Computed values

[r2SCAN+U shifted to the HSE06 gap] CrP4O12 (P21): refractive index at 589 nm (nearly perpendicular to the ab plane) = 0.50, refractive index at 589 nm (along b) = 1.08, refractive index at 589 nm (at 7° from a) = 1.73
[DFT (r2SCAN)] Al₃In₄AgBa₂ (P-4m2): energy of formation = -0.4 eV/atom
[r2SCAN+SOC] Rb₈Sb₂Se (Immm): valence spin splitting = 0.00 meV, valence spin splitting coefficient α = 0.00 eV Å, conduction spin splitting = 0.00 meV, conduction spin splitting coefficient α = 0.00 eV Å
[DFT (r2SCAN)] IrPaBa₂S₆ (Fm-3m): volume = 24 Å³/atom
[hybrid DFT (HSE06)] AuMnK₂S₄ (Fddd): calculated band gap = 0.1 eV
[hybrid DFT (HSE06)] Bi₂SnPt₂ (P2₁/m): calculated band gap with spin-orbit coupling = 0.00 eV
[DFT (r2SCAN)] Ga₃NiBa (I4mm): states at the Fermi level = 0.55 per eV per atom
[r2SCAN+rVV10] K2CuAs (Cmcm): calculated least direct gap = 1.42 eV
[DFT (r2SCAN)] Ir₅Mo₄V (P4/mmm): colour CIELAB (L*) = 83, colour CIELAB (a*) = -2, colour CIELAB (b*) = -1, colour CIELAB (C*) = 2
[DFT (r2SCAN)] Zn₃PdBa₂ (Fmmm): electrons per atom (filled shells, Ba 5p) = 6.0, band centre from the Fermi level (filled shells, Ba 5p) = -13.92 eV, electrons per atom (filled shells, Pd 4d) = 9.7, band centre from the Fermi level (filled shells, Pd 4d) = -2.75 eV, electrons per atom (filled shells, Zn 3d) = 10, band centre from the Fermi level (filled shells, Zn 3d) = -7.42 eV
[r2SCAN+U] ZnNiCoO₉P₂ (Pnma): field gradient Vzz (Zn) = 1.83 ×10²¹ V/m², field gradient's asymmetry (Zn) = 0.76, quadrupole coupling size (Zn) = 5.40 MHz, highest NQR line (Zn) = 1.49 MHz, field gradient Vzz (Ni) = -3.73 ×10²¹ V/m², field gradient's asymmetry (Ni) = 0.73
[DFT (r2SCAN)] CuCoYLa (Amm2): unscreened plasma energy of free electrons = 3.40 eV, least unscreened plasma energy over polarisations = 2.61 eV, lowest plasmon = 6.67 eV, plasmonic quality −ε1/ε2 at 633 nm = 0.17, sunlight absorbed by an opaque piece = 41 %, daylight through a 10 nm film = 28 %
[DFT (r2SCAN)] LiNa₂CsH₄ (Cmcm): quadrupole coupling size (Na) = 0.231 MHz, highest NQR line (Na) = 0.118 MHz, field gradient Vzz (Li) = 0.165 ×10²¹ V/m², field gradient's asymmetry (Li) = 0.49, quadrupole coupling size (Li) = 0.160 MHz, highest NQR line (Li) = 0.083 MHz
[r2SCAN+rVV10] Fr8Sb2Te (Immm): calculated band gap = 0.3 eV
[DFT (r2SCAN)] Pt3CuAl (Cmcm): interband ε2 (0.5 eV) = 71, interband ε2 (0.75 eV) = 42, interband ε2 (1 eV) = 32, interband ε2 (1.25 eV) = 26, interband ε2 (1.5 eV) = 22, interband ε2 (2 eV) = 16
[DFT (r2SCAN)] Cr₃C (Pnma): elastic constant (C44) = 127 GPa, elastic constant (C55) = 195 GPa, elastic constant (C66) = 198 GPa